PET-OMAD-S (machine-learned potential) run on Hf₃Zr₂TiN₆ [C2/m, #12], uniaxial [001] strain of +1.2% finished: energy relative to the unstrained cell = 1.553 meV/atom, uniaxial stress, positive in tension = 3.761 GPa